Calculated properties

layered Li2MnO3 [C2/m] by LDA (remark: doubtful) -> mean electron effective mass 3.35 electron masses
NbPt3S4Se4 [P2/m] by r²SCAN (remark: doubtful: it includes the strain energy of another functional's geometry) -> formation energy -0.50 eV per atom
Sn2SSeTe2 [P3m1] by vdW-DF (remark: doubtful: it includes the strain energy of another functional's geometry) -> formation energy -0.07 eV per atom
Mg4TeSe3 [R3m] by RPBE (remark: without LO-TO splitting) -> highest zone-center phonon frequency 316 cm⁻¹
barium strontium silicide (BaSrSi4) [P2/m] by PET-OMAD-S (machine-learned potential) -> volume 23.7 Å³ per atom
Heusler MnPt2Al, using the MnAu2Al cell parameters by PBEsol -> net magnetic moment 1.06 μB per atom
Pt4GeSn [P-6m2] by rSCAN -> density of states within about 0.2 eV of the Fermi level 0.516 states/eV per atom
sodium niobium sulfide (NaNbS2) [P6_3/mmc], (0001) plane strained biaxially by -2.25%, remaining dimensions unchanged by r²SCAN -> calculated band gap 0.86 eV